DFT results

Q: What does VASP (PBE) give for SH on Si(111)?
A: The ΔE_graft is -0.355 eV per site.

Task: estimate the DFT (PBEsol) result for +1.5% strained Si(111) with a mixed 2:1 CH3/I termination.
Answer: ΔE_graft -0.0288 eV per site

Task: estimate the DFT code (LDA) result for (F + H)/Si(111) at coverages θ_F = 2/3 and θ_H = 1/3.
Answer: ΔE_graft -0.577 eV per site, ionisation potential Ip 6.00 eV and electron affinity 5.53 eV

Task: estimate the DFT (PBEsol) result for (111)-oriented diamond with hydrogen surface termination.
Answer: ΔE_graft 0.000 eV per site

Q: What does VASP (PBE) give for Si(111) terminated with 1/3 ML each of CN, F and I at −2% strain?
A: The ΔE_graft is -0.481 eV per site, the ionisation potential Ip is 6.38 eV and the electron affinity is 6.02 eV.

Task: estimate the DFT (PBEsol) result for Si-face 3C-SiC(111) with mixed Cl/F/H termination (1/3 ML each) under −2% strain.
Answer: ΔE_graft -0.611 eV per site

Task: estimate the DFT (PBEsol) result for the carbon face of cubic (3C) SiC(111) strained by +1% with nitrogen on two thirds of the sites and CH3 on the rest.
Answer: ΔE_graft -0.353 eV per site

Task: estimate the VASP (PBE) result for P/Ge(111) at +0.5% strain.
Answer: ΔE_graft 0.844 eV per site, ionisation potential Ip 5.32 eV and electron affinity 5.26 eV

Task: estimate the DFT (PBEsol) result for the 3C-SiC(111) Si face with a mixed CN/Sb (2:1) termination.
Answer: ΔE_graft 0.415 eV per site

Task: estimate the VASP (PBE) result for the 3C-SiC(111) C face with a mixed CN/As (2:1) termination.
Answer: ΔE_graft 0.400 eV per site, ionisation potential Ip 9.67 eV and electron affinity 8.32 eV

Task: estimate the DFT (PBEsol) result for diamond (111) terminated with 2/3 H and 1/3 OH under −0.5% strain.
Answer: ΔE_graft 0.307 eV per site

Q: What does VASP (PBE) give for CN/3C-SiC(111) (Si face, ε = +1%)?
A: The ΔE_graft is 0.396 eV per site, the ionisation potential Ip is 10.4 eV and the electron affinity is 9.16 eV.

Task: estimate the VASP (PBE) result for ⅓ As + ⅓ CF3 + ⅓ P on Si(111) at −0.5% strain.
Answer: ΔE_graft -0.00468 eV per site, ionisation potential Ip 5.96 eV and electron affinity 5.44 eV